monoclinic Sc4IrBi2 (space group C2/c), point defect Pt_{Ir}, sublattice concentration 1/4 by r2SCAN+D3(BJ) -> substitution energy -0.47 eV
cubic HfCo5 (space group F-43m), point defect Rh_{Co} (16-fold site), sublattice concentration 1/20 by PBEsol+DMFT -> largest lasting moment of a d shell in the paramagnet 1.383 μB, largest instantaneous moment of a d shell 1.782 μB
triclinic ordered Ta0.5Nb0.5As0.5P0.5 (space group P1), point defect Ti_{Nb} (next to 2 As and 4 P), sublattice concentration 1/12 by r2SCAN (remark: doubtful: it includes the strain energy of another functional's geometry) -> substitution energy -0.19 eV
tetragonal Y3Pd2 (space group P4/mbm), (100) facet, 11.5 Å thick film by r2SCAN+D3(BJ) -> density of states within about 0.2 eV of the Fermi level 0.932 states/eV per atom